At the PBEsol ΔSCF on r²SCAN+rVV10 geometries level, a surface Al atom (bonded to 3 N, and to Cl of the adsorbate; 1.7 Å below the adsorbate-free surface's top heavy atom; one of 2 alike) beside intact adsorbed ZrCl4 on (0001)-oriented AlN with three-quarters of a monolayer of fluorine atoms, referenced to the topmost aluminum layer (surface concentration Γ = 1.00 nm⁻²) (remark: its lab check passed, but had no case like this; the slab has an unscreened polarization field; the slab's own field lowers the top's lines by roughly 0.55 eV against the substrate's; a bond of the surface opens) shows a core-level Al 2p3/2 binding-energy shift (relative to the substrate's own line) of 0.26 eV.